Calculated properties

| Formula | Case | Functional | Remark | Result |
|---|---|---|---|---|
| defect of charge +2 consisting of holes self-trapped as a peroxide in amorphous InGaZnO$_{4}$ obtained by cooling at 3 kelvin per picosecond | in the few-Å vicinity of a VBM O atom, initially threefold coordinated (Ga 1.80 Å, Zn 1.91 Å, Zn 1.98 Å) | HISS | a learned potential made the glass; not checked against measurements, and a related check on crystals missed; a single hole may be bound too weakly; one site in one model | effective correlation energy U -0.39 eV |
| a Si dangling bond (backed by two Si and one Ge) near the interface of HfO2/SiO2 on Si0.5Ge0.5(001) strained to Si | 0.6 Å into the Si0.5Ge0.5 from interface 4, the lower (001) face of Si0.5Ge0.5 against SiO2 | TASK | one site in one model; the same calculation in HSE06 failed its lab check on Si and SiC | effective correlation energy U (charge 0) 0.77 eV |
| interstitial hydrogen close to the interface of m-HfO$_{2}$(001) with amorphous SiO$_{2}$ | depth of 0.9 Å in amorphous SiO$_{2}$ from interface 1, 1 O neighbor(s) in charge state +1, 1 Si neighbor(s) in charge state -1 | DFT (r2SCAN) | one site in one model; the H stays a proton, with its electrons on the stack's own atoms; the same calculation in HSE06 missed its lab check | effective correlation energy U (charge 0) -2.97 eV |
| nitrogen vacancy (V_N) in the vicinity of the SiO$_{2}$/GaN(1$\bar{1}$00) interface | depth 1.8 Å in GaN from interface 2, 4 Ga nearest neighbours | hybrid DFT (HSE06) | one site in one model; the defect moves or rebonds away from this site; a charge may be bound only by the small cell; this method missed its lab check | effective correlation energy U (charge +2) 1.12 eV; effective correlation energy U (charge +1) 3.76 eV |
| N vacancy near the interface of a SiO$_{2}$ layer on top of Si$_{3}$N$_{4}$ | d = 6.2 Å from interface 2 into a-Si$_{3}$N$_{4}$, local coordination 3 × Si | HISS | one site in one model; not converged with the cell's size; the same calculation in HSE06 missed its lab check | effective correlation energy U (charge -3) 1.17 eV |
| oxygen vacancy (V_O) close to the interface between amorphous Al$_{2}$O$_{3}$ and amorphous InGa$_{3}$Zn$_{2}$O$_{8}$ | d = 3.0 Å from interface 1 into a-Al$_{2}$O$_{3}$, local coordination 3 × Al | TASK | one site in one model; a nearby site is lower; a lower state of another sort isn't counted; a lower structure may be missing; the same calculation in HSE06 missed its lab check | effective correlation energy U (charge +1) -0.25 eV |
| Se vacancy near the interface of amorphous HfO2 on monolayer WSe2 | monolayer WSe$_{2}$ side of interface 1, 1.6 Å in, site with 3 W neighbours | r²SCAN+rVV10 | one site in one model; the same calculation in HSE06 missed its lab check | effective correlation energy U (charge -1) 0.48 eV; effective correlation energy U (charge -2) 0.60 eV |
| a Si dangling bond (backed by three O) near the interface of SiO2 on Si(001) under 1.5% biaxial tension | 3.6 Å into the amorphous SiO2 from interface 2 | TASK | one site in one model; the same calculation in HSE06 missed its lab check | effective correlation energy U (charge 0) 2.05 eV |
| an interstitial O2 molecule in amorphous In-Zn oxide (In:Zn = 1:1) | mean over sites beside voids | DD-PBE0 | a learned potential made the glass; not checked against measurements, and a related check on crystals missed; the sites that gave a value needn't be typical | effective correlation energy U 0.35 eV |
| N on O's site in amorphous In-Ga-Zn oxide (In:Ga:Zn = 2:1:1) | at an O site originally bonded to Ga at 1.87 Å, In at 2.05 Å, In at 2.14 Å | HISS | a learned potential made the glass; not checked against measurements, and a related check on crystals missed; a single hole may be bound too weakly; one site in one model | effective correlation energy U 1.39 eV |
| nitrogen incorporated in place of oxygen in an amorphous oxide of In, Ga and Zn in the atomic ratio 3:1:2 | O site, original bond lengths Zn–O 1.93 Å, In–O 2.17 Å, Zn–O 2.22 Å, In–O 2.26 Å | DD-PBE0 | a learned potential made the glass; not checked against measurements, and a related check on crystals missed; a single hole may be bound too weakly; one site in one model | effective correlation energy U 0.12 eV |
| interstitial O in non-crystalline In-Zn oxide of metal ratio In:Zn = 1:2 | at a site where it rests at charge 0 as a peroxide ion, with O bonded to Zn at 1.99 Å, In at 2.13 Å, Zn at 2.45 Å, and O bonded to Zn at 2.08 Å, In at 2.30 Å, In at 2.31 Å | HSE06 (relaxed in HSE06) | a learned potential made the glass; not checked against measurements, and a related check on crystals missed; one site in one model; includes a lasting rearrangement of the glass | effective correlation energy U -1.55 eV |
| nitrogen incorporated in place of oxygen in an amorphous oxide of In, Ga and Zn in the atomic ratio 3:1:1 | oxygen position formerly bound to one gallium (2.00 Å) and three indium atoms (2.19, 2.32, 2.34 Å) | DD-PBE0 | a learned potential made the glass; not checked against measurements, and a related check on crystals missed; a single hole may be bound too weakly; one site in one model | effective correlation energy U -0.20 eV |
| oxygen vacancy (V_O) close to the interface between amorphous HfO$_{2}$ and amorphous InGaZn$_{4}$O$_{7}$ | d = 2.9 Å from interface 2 into a-InGaZn$_{4}$O$_{7}$, first shell 1 Ga / 3 Zn | HISS | one site in one model; a lower structure may be missing; the same calculation in HSE06 missed its lab check | effective correlation energy U (charge +1) -0.45 eV |
| interstitial H near the interface of HfO$_{2}$/SiO$_{2}$ on Si(001) | 6.5 Å into the Si from interface 1, the upper (001) face of Si against SiO$_{2}$, bonded to 2 Si at charge +1, bonded to 1 Si at charge -1 | hybrid DFT (HSE06) | one site in one model; its depth differs with its charge; this method missed its lab check | effective correlation energy U (charge 0) -0.23 eV |
| oxygen vacancy (V_O) close to the interface between amorphous Al$_{2}$O$_{3}$ and amorphous In$_{3}$GaZn$_{2}$O$_{8}$ | d = 5.2 Å from interface 2 into a-In$_{3}$GaZn$_{2}$O$_{8}$, first shell 2 In / 2 Zn | HISS | one site in one model; a lower structure may be missing; the same calculation in HSE06 missed its lab check | effective correlation energy U (charge +1) -1.21 eV |
| an interstitial O2 molecule in amorphous In-Ga-Zn oxide (In:Ga:Zn = 5:1:6) | mean over sites beside voids | DFT (r2SCAN) | a learned potential made the glass; not checked against measurements, and a related check on crystals missed | effective correlation energy U 0.33 eV |
| C_i near the SiO$_{2}$/4H-SiC interface, polar (0001) and (000-1) faces | 2.4 Å into the 4H-SiC from interface 2, the C face, (000-1), of 4H-SiC against SiO2, bonded to 2 C at charge +2, bonded to 2 C + 2 Si at charge -2 | TASK | one site in one model; the same calculation in HSE06 missed its lab check | effective correlation energy U (charge +1) 0.23 eV; effective correlation energy U (charge 0) 1.32 eV; effective correlation energy U (charge -1) 0.49 eV |
| N-for-O substitution in amorphous In-Ga oxide with 1 In to every 2 Ga | at an O site originally bonded to Ga at 1.79 Å, Ga at 1.83 Å | DFT (r2SCAN) | a learned potential made the glass; not checked against measurements, and a related check on crystals missed; a single hole may be bound too weakly; one site in one model | effective correlation energy U 0.18 eV |
| O interstitial in amorphous In-Ga-Zn-O (In:Ga:Zn = 4:1:1) | at a site where it rests at charge 0 as a peroxide ion, with O bonded to In at 2.12 Å, Ga at 2.18 Å, and O bonded to Zn at 1.97 Å, In at 2.12 Å | hybrid DFT (HSE06) | a learned potential made the glass; not checked against measurements, and a related check on crystals missed; a single hole may be bound too weakly; one site in one model; includes a lasting rearrangement of the glass; a lower form of another sort isn't counted | effective correlation energy U -0.70 eV |
| N on O's site in amorphous In2O3 | at an O site originally bonded to In at 2.09 Å, In at 2.10 Å, In at 2.17 Å | HSE06 (relaxed in HSE06) | a learned potential made the glass; not checked against measurements, and a related check on crystals missed; one site in one model | effective correlation energy U 1.35 eV |
| an interstitial O2 molecule in amorphous Ga2O3 | at a site beside a void where it rests at charge 0 as a triplet O2 molecule, with O bonded to no metal, and O bonded to no metal | hybrid DFT (HSE06) | a learned potential made the glass; not checked against measurements, and a related check on crystals missed; one site in one model | effective correlation energy U 0.37 eV |
| nitrogen incorporated in place of oxygen in an amorphous oxide of In, Ga and Zn in the atomic ratio 2:3:1 | O site originally coordinated by two Ga (1.88, 2.02 Å), one Zn (2.12 Å) and one In (2.22 Å) | HSE06 (relaxed in HSE06) | a learned potential made the glass; not checked against measurements, and a related check on crystals missed; one site in one model | effective correlation energy U 0.06 eV |
| O interstitial in amorphous In-Ga-Zn-O (In:Ga:Zn = 1:1:2) | at a site where it rests at charge 0 as a peroxide ion, with O bonded to Ga at 2.13 Å, Zn at 2.16 Å, In at 2.22 Å, and O bonded to Ga at 1.91 Å, Zn at 2.10 Å, Zn at 2.11 Å | DFT (r2SCAN) | a learned potential made the glass; not checked against measurements, and a related check on crystals missed; a single hole may be bound too weakly; one site in one model; includes a lasting rearrangement of the glass | effective correlation energy U -0.22 eV |